First-principles data

compound & symmetry & system & method & remark & ²⁹Si a_iso [MHz] & axial component b of the ²⁹Si hyperfine tensor (A∥ = a + 2b) [MHz] \\
\hline
4H-SiC & P63mc & interstitial Au, 4H polytype, charge +2, spin 1/2, about Cs symmetry, nucleus: Si with 4 C at 1.83 to 1.90 Å, 1.83 Å from the atom with the most spin & PBEsol on HSE06 geometries & the isotropic part lacks core polarization & 13.5 & -0.15 \\
silicon (Si) & - & Al_Si–Se_Si complex, charge 0, spin 1/2, about C3v symmetry, nucleus: Si with 3 Si at 2.34 Å and 1 Se at 2.50 Å, with the most spin, mean of 3 alike & r²SCAN on HSE06 geometries & probably depends on the cell's size; the isotropic part lacks core polarization & -38.5 & -13.3 \\
alpha-quartz silicon dioxide & - & Mg_Si–Liᵢ complex, charge 0, spin 1/2, about C1 symmetry, nucleus: Si with 4 O at 1.60 to 1.63 Å, 3.32 Å from the atom with the most spin & DD-PBE0 on HSE06 geometries & the isotropic part lacks core polarization & 0.98 & -0.43 \\
monoclinic hafnia & P2₁/c & C_O–Si_Hf complex, charge -1, spin 1/2, on the O site with 4 Hf at a mean 2.20 Å, about C1 symmetry, nucleus: Si with 3 O at 1.66 to 1.74 Å and 1 C at 1.85 Å, part of the defect, 1.85 Å from the atom with the most spin & PBEsol on HSE06 geometries & this charge is never the stable one; the isotropic part lacks core polarization & 42.8 & -1.41 \\
zircon-type hafnium orthosilicate & - & P_Si–P_Si complex, charge -1, spin 1/2, about C1 symmetry, nucleus: Si with 4 O at 1.61 to 1.63 Å, 5.48 Å from the atom with the most spin & DD-PBE0 on HSE06 geometries & this charge is never the stable one; the isotropic part lacks core polarization & -2.16 & -0.22 \\
β-silicon nitride & - & Rh_Si, charge -1, spin 1, about C1 symmetry, nucleus: Si with 4 N at 1.66 to 1.75 Å, 3.11 Å from the atom with the most spin & r²SCAN on HSE06 geometries & the isotropic part lacks core polarization & -6.86 & 0.61 \\
sinoite (disilicon dinitride oxide) & - & Al_Si–N_O complex, charge 0, spin 1, about C1 symmetry, nucleus: Si with 4 N at 1.69 to 1.75 Å, 1.75 Å from the atom with the most spin & PBEsol on HSE06 geometries & the isotropic part lacks core polarization & 22.2 & -0.40 \\
α-aluminum oxide & - & Ca_Al–Si_Al complex, charge +1, spin 1/2, about C1 symmetry, nucleus: Si with 6 O at 1.80 to 1.84 Å, part of the defect, 5.28 Å from the atom with the most spin & DD-PBE0 on HSE06 geometries & the isotropic part lacks core polarization & 0.17 & -0.14 \\